transition-state theory on rev-vdW-DF2//r²SCAN+rVV10 (no better than guessing on published processes) gives the initial uptake of tetrakis(ethylmethylamido)hafnium with no inhibitor on bare Cu(111) versus α-cristobalite SiO2(101) with 4.9 Si-H per nm² (precursor pressure at the surface 10 Pa) (remark: this method missed its lab check on sticking probabilities; first steps on ideal surfaces, not a film's selectivity; the limits are for a further step that takes 1 s or no time; this approach missed its lab check on selectivity; uptake on Cu(111) may be too high) a lower limit of log10 of the uptake rate on Cu(111) over that on H-terminated cristobalite at 150 °C of 11.8, a lower limit of log10 of the uptake rate on Cu(111) over that on H-terminated cristobalite at 250 °C of 11.1, a lower limit of log10 of the uptake rate on Cu(111) over that on H-terminated cristobalite at 350 °C of 9.8, an upper bound on log10 of the ratio of the uptake rate on Cu(111) to that on H-terminated cristobalite at 150 °C of 18.0, an upper bound on log10 of the ratio of the uptake rate on Cu(111) to that on H-terminated cristobalite at 250 °C of 16.1 and an upper bound on log10 of the ratio of the uptake rate on Cu(111) to that on H-terminated cristobalite at 350 °C of 14.0.